DFT results

With r2SCAN meta-GGA, we obtain for N migration by the vacancy mechanism in Al2O3 (R-3c) (corundum, on O's site, paired with a vacancy of O, charge -1) (remark: At the highest saddle the closed shell isn't the lowest electronic state) a ΔE_m for 3D migration of 5.17 eV and a peak energy of the highest guest-atom jump of 4.58 eV. With RPA+ on HSE06's orbitals, we obtain for Pt migration by the interstitial mechanism in SiC (4H, charge 0) (remark: this method missed its lab check) a ΔE_m for migration in the (0 0 1) plane of 0.87 eV. With HSE06 hybrid DFT, we obtain for K_{i} migration in Ge (+1 charge state) a ΔE_m for three-dimensional migration of 1.42 eV. Calculations on Sn_{i} migration in β-Ga2O3 (+2 charge state) with r2SCAN meta-GGA (remark: this method missed its lab check) yield a migration energy barrier in the [0 1 0] direction of 1.14 eV.